Compound	Symmetry	Case	Method	Ionization potential (IP) [eV]
(010) monoclinic Na5Cl4Br surface	C2/m, monoclinic	4.0 Å thick layer	HISS	7.71
Li3AcBi2	P-3m1	(11-20) surface, 4.8 Å film	DFT-r2SCAN	3.81